{"compound": "ordered In0.5Al0.5N", "space_group": "P3m1, trigonal", "system": "biaxially strained by +4.5% in the (0001) plane", "method": "PBEsol+D3(BJ)", "computed minimum direct band gap [eV]": 0.891, "lab value": "In0.5Al0.5N (alloy, wurtzite, P63mc): optical gap 2.56 eV (film, sputtered on sapphire, degenerate n-type 10^20-10^21 cm-3, Burstein-Moss shifted)"}
{"compound": "Pb1 Se2 Zn1", "space_group": "P-6m2, hexagonal", "method": "rev-vdW-DF2", "mean atomic volume [A^3/atom]": 31}
{"compound": "O4 S2 Sn1 Sr2 Zr1", "space_group": "I4/m, tetragonal", "method": "DFT (r2SCAN)", "computed VBM–CBM gap [eV]": 3.4}
{"compound": "Bi2 S3", "space_group": "Pnma, orthorhombic", "system": "+2% [010] uniaxial strain", "method": "PBE+D3(BJ)", "hole effective mass m_h* harmonically averaged over directions [m0]": 1.169, "elastic strain energy [meV per atom]": 2.049, "uniaxial stress (+ tensile, − compressive) [GPa]": 1.415}